DFT results

(110) Al4Mo surface (I4/m), 9.3 Å film by r²SCAN+SOC (remark: doubtful: it includes the strain energy of another functional's geometry) → specific surface energy 1.7 J/m2
Mo2CoNi2Si4 (P-3m1), (10-10) surface, 13.0 Å film by PBEsol → N(E) within ~0.2 eV of EF 0.769 states/eV per atom
PbSnS2 (R-3m), Al substituting for Sn, 1 in 7 by HSE06 → substitution energy E_sub -0.6 eV
Br4Te (P-1), neutral Te_i, 30-atom cell by DD-PBE0 → calculated widest band gap in the vicinity of the Fermi level 2.268 eV, calculated energy of the lowest unoccupied state relative to the highest occupied state 2.268 eV
(010) Co2NiSe4 surface (C2/m), 8.9 Å film by optPBE-vdW → WF 5.2 eV
Cu4Y (Fmmm) by HISS → N(E) within ~0.4 eV of EF 0.349 states/eV per atom
Br6GeSc6Si2 (C2/m) by rev-vdW-DF2 → N(E) within ~0.4 eV of EF 0.247 states/eV per atom, alloy formation enthalpy from the R-3m parent compounds Sc2GeBr2 and Sc2SiBr2 0.327 meV atom⁻¹
As3PRh4Ti4 (P-43m) by HSE06 → ΘD (elastic) 398.5 K
CoFe10Mn2NiPt2 (Imm2) by r²SCAN → N(E) within ~0.4 eV of EF 0.540 states/eV per atom, spin polarization near EF -48.72 %, maximum spin magnetic moment on a single atom 3.611 μ_B, alloy formation enthalpy from the Amm2 parent compounds MnFe5PtCo and MnFe5PtNi -2.579 meV atom⁻¹
Cd3Hg3MgS7 (P1), Sb_Hg (site 1 of 3), 1 in 6 by r²SCAN → substitution energy E_sub 1.6 eV
(110) zircon O4ScV surface, 4.8 Å film by BLYP → CBM depth below vacuum 4.5 eV
K2Po (Fm-3m), (111) surface, 4.8 Å film by HSE06 → CBM depth below vacuum 1.5 eV